Crystal  Space group  Theory  non-SOC r2SCAN band gap [eV]  measured
AgK5O2Se  P4/mmm  DFT-r2SCAN  1.88  -
Cu2Rb4SbP  Amm2  DFT-r2SCAN  1.34  -
GaSrBrCl2  P2_1/m  DFT-r2SCAN  3.70  -
CuK4CsSb2  R-3m  DFT-r2SCAN  1.44  -
CaNaHCl2  P4/nmm  DFT-r2SCAN  4.53  -
C8H6FKO3  P2_1/c  DFT-r2SCAN  3.78  -
C13H15FO2  P-1  DFT-r2SCAN  4.75  -
SrAl4O7 (strontium dialuminate)  C2/c  DFT-r2SCAN  4.48  SrAl4O7 (C2/c): optical gap = 5.11 eV (powder, doped with 15% Dy3+, combustion synthesis, UV absorption)
SeS2 (selenium disulphide)  P1  DFT-r2SCAN  1.45  -
C26H32N2O2  P1  DFT-r2SCAN  2.51  -
Tl5IF4  C2/m  DFT-r2SCAN  2.04  -
AgGaP2S6  Pbca  DFT-r2SCAN  2.62  -